Computed values

formula	space group	method	work function of the lowest termination of the easiest face [eV]
Cs2Na10Pt13Cu10	#12	r²SCAN	1.12